rev-vdW-DF2 predicts that [CH3][N]1[SiH]2[N]([CH3])[C]12[CH3] adsorbed on Ni/Si-terminated NiSi(010) (axes b < a < c) (remark: a pose with a barely broken bond is lower; some starts fell apart, so it may be short-lived) has a shortest bond from adsorbate Si to surface Ni of 2.22 Å, a shortest bond from adsorbate N to surface Si of 1.89 Å, a shortest bond from adsorbate C to surface Si of 2.04 Å, a longest C-N bond length within the adsorbate of 1.57 Å, a longest N-Si bond length within the adsorbate of 1.93 Å and a Si-H bond length within the adsorbate of 1.50 Å.